Compound & Space group & Functional & Nearest neighbours (At–Br) [Å] & Nearest neighbours (Fr–Br) [Å] \\
\hline
AtBr$_2$Fr & R$\bar{3}$m & r²SCAN+rVV10 & 2.78 & 3.77 \\